First-principles data

| formula | space group | theory | C44 [GPa] | Poisson's ratio (Voigt–Reuss–Hill average) | polycrystalline longitudinal sound velocity [km/s] | polycrystalline transverse sound velocity [km/s] | elastic Debye temperature θD [K] |
|---|---|---|---|---|---|---|---|
| Co4W3Ta2 | P-3m1 | PET-OMat-S (machine-learned potential) | 32.48 | 0.405 | 4.398 | 1.755 | 243.2 |